Simulation summary

When melt-quenched amorphous Si$_{0.87}$Ca$_{0.13}$O$_{1.87}$ is calculated with r²SCAN+rVV10 (remark: a learned potential made the glass; this method failed its lab check; its conductivities tend to be low), the Allen-Feldman thermal conductivity at 300 K is 0.894 W/(m K) and the thermal diffusivity at 300 K is 0.523 mm²/s.

When amorphous Al51Y28Si21 oxide is calculated with r²SCAN+rVV10 (remark: a learned potential made the glass; this method failed its lab check; its conductivities tend to be low), the Allen-Feldman thermal conductivity at 300 K is 0.950 W/(m K) and the thermal diffusivity at 300 K is 0.422 mm²/s.

We ran r²SCAN+rVV10 on melt-quenched amorphous H-C-N-Si (23 at.% C, 18 at.% N and 17 at.% Si, balance H, mass density 2.080 g cm⁻³) (remark: a learned potential made the glass; this method failed its lab check; its conductivities tend to be low) and found that its Allen-Feldman thermal conductivity at 300 K is 0.852 W/(m K) and its thermal diffusivity at 300 K is 0.426 mm²/s.

When melt-quenched amorphous Hf$_{0.7}$Te$_{0.3}$O$_{2}$ is calculated with r²SCAN+rVV10 (remark: a learned potential made the glass; this method failed its lab check; its conductivities tend to be low), the Allen-Feldman thermal conductivity at 300 K is 0.699 W/(m K) and the thermal diffusivity at 300 K is 0.300 mm²/s.

When amorphous Si64La22Mg8K6 oxide is calculated with r²SCAN+rVV10 (remark: a learned potential made the glass; this method failed its lab check; its conductivities tend to be low), the Allen-Feldman thermal conductivity at 300 K is 0.674 W/(m K) and the thermal diffusivity at 300 K is 0.349 mm²/s.

We ran r²SCAN+rVV10 on melt-quenched amorphous BH (atomic ratio B:H = 75:25, mass density 1.286 g cm⁻³) (remark: a learned potential made the glass; this method failed its lab check; its conductivities tend to be low) and found that its Allen-Feldman thermal conductivity at 300 K is 0.488 W/(m K) and its thermal diffusivity at 300 K is 0.290 mm²/s.

We ran r²SCAN+rVV10 on melt-quenched amorphous Ge$_{0.48}$As$_{0.13}$Te$_{0.39}$ (remark: a learned potential made the glass; this method failed its lab check; its conductivities tend to be low) and found that its Allen-Feldman thermal conductivity at 300 K is 0.176 W/(m K) and its thermal diffusivity at 300 K is 0.128 mm²/s.

We ran r²SCAN+rVV10 on melt-quenched amorphous Ta$_{0.64}$Si$_{0.3}$Te$_{0.06}$O$_{2.32}$ (remark: a learned potential made the glass; this method failed its lab check; its conductivities tend to be low) and found that its Allen-Feldman thermal conductivity at 300 K is 0.602 W/(m K) and its thermal diffusivity at 300 K is 0.300 mm²/s.

When melt-quenched amorphous SiBaO$_{x}$N$_{y}$ (Si:Ba = 95:5, O:N = 81:19) is calculated with r²SCAN+rVV10 (remark: a learned potential made the glass; this method failed its lab check; its conductivities tend to be low), the Allen-Feldman thermal conductivity at 300 K is 0.851 W/(m K) and the thermal diffusivity at 300 K is 0.494 mm²/s.

We ran r²SCAN+rVV10 on melt-quenched amorphous Ga$_{0.29}$In$_{0.29}$Sn$_{0.29}$Zn$_{0.13}$O$_{1.58}$ (remark: a learned potential made the glass; this method failed its lab check; its conductivities tend to be low) and found that its Allen-Feldman thermal conductivity at 300 K is 0.816 W/(m K) and its thermal diffusivity at 300 K is 0.319 mm²/s.

We ran r²SCAN+rVV10 on melt-quenched amorphous Sn$_{0.73}$Zr$_{0.27}$O$_{2}$ (remark: a learned potential made the glass; this method failed its lab check; its conductivities tend to be low) and found that its Allen-Feldman thermal conductivity at 300 K is 0.835 W/(m K) and its thermal diffusivity at 300 K is 0.347 mm²/s.

We ran r²SCAN+rVV10 on melt-quenched amorphous Hf$_{0.64}$Zr$_{0.24}$Mg$_{0.12}$O$_{1.88}$ (remark: a learned potential made the glass; this method failed its lab check; its conductivities tend to be low) and found that its Allen-Feldman thermal conductivity at 300 K is 0.871 W/(m K) and its thermal diffusivity at 300 K is 0.339 mm²/s.